Simulation summary

r2SCAN+rVV10 predicts that W2Ni [Fm-3m, No. 225] has a volume of 15.6 Å³ per atom.